{"formula": "PbSnBr6", "sg": "P312", "xc": "rev-vdW-DF2", "calculated minimum vertical band gap [eV]": 1.545}